First-principles data

r2SCAN+rVV10 run on rhombohedral NdW₆S₈ (space group R3̄) finished: highest plasma frequency = 2.35 eV, ratio of the highest to the middle plasma frequency = 2.18
r2SCAN+rVV10 run on Chevrel-phase NdMo₆Se₈ finished: highest plasma frequency = 1.77 eV, ratio of the highest to the middle plasma frequency = 1.95